Computed values

Crystal & Space group & Case & Theory & Remark & Result \\
\hline
D024 TiPt$_3$ & - & - & MS-PBEl & doubtful: the average over energy may be far from the value at the Fermi level itself, and can even change the other way & density of electronic states g(E) within roughly 0.4 eV on either side of the Fermi level 0.490 states/eV per atom \\
Ti$_2$VSi$_2$Ge & Cmmm & - & TM & - & density of electronic states g(E) within roughly 0.4 eV on either side of the Fermi level 0.651 states/eV per atom \\
V$_6$MnRu & Amm2 & - & HSE03 & - & density of electronic states g(E) within roughly 0.4 eV on either side of the Fermi level 0.740 states/eV per atom \\
Pt$_8$Au & I4/mmm & - & PBEsol & - & density of electronic states g(E) within roughly 0.4 eV on either side of the Fermi level 1.462 states/eV per atom \\
CuSn$_2$S$_4$ & I4$_1$/amd & Ag$_{\mathrm{Cu}}$ defect, 1 in 4 & OFR2 & - & density of electronic states g(E) within roughly 0.4 eV on either side of the Fermi level 0.398 states/eV per atom \\
ScRhAs & P31m & P$_{\mathrm{As}}$ defect (next to 6 Rh and 3 Sc), 1 in 9 & LDA & - & density of electronic states g(E) within roughly 0.4 eV on either side of the Fermi level 0.661 states/eV per atom \\
IrNi$_2$Sb$_6$ & P$\bar{3}$1m & - & PBEsol & - & density of electronic states g(E) within roughly 0.4 eV on either side of the Fermi level 0.331 states/eV per atom \\
Mg15Mn & P-6m2 & neutral Mg vacancy (site 5 of 5), 48-atom cell & rMS-RPBEl & - & density of electronic states g(E) within roughly 0.4 eV on either side of the Fermi level 0.405 states/eV per atom; spin polarization ratio near the Fermi energy -16.38 %; largest atomic spin magnetic moment 4.043 μ_B \\
Ti8Al4C3N & P2/m & - & LDA & - & density of electronic states g(E) within roughly 0.4 eV on either side of the Fermi level 0.408 states/eV per atom \\
Ti$_2$GaC MAX phase & P6$_3$/mmc & Cu$_{\mathrm{Ga}}$ defect, 25% Cu & LDA & - & density of electronic states g(E) within roughly 0.4 eV on either side of the Fermi level 0.506 states/eV per atom \\
BaFeO$_3$ & Pm$\bar{3}$m & Y$_{\mathrm{Ba}}$ defect, 1 in 7 & SOGGA & - & density of electronic states g(E) within roughly 0.4 eV on either side of the Fermi level 0.292 states/eV per atom; spin polarization ratio near the Fermi energy -35.79 %; total magnetic moment per cell 23.88 μ_B; largest atomic spin magnetic moment 2.801 μ_B \\
Hf$_4$Ir$_3$Cu & I4/mmm & - & LDA & - & density of electronic states g(E) within roughly 0.4 eV on either side of the Fermi level 0.587 states/eV per atom \\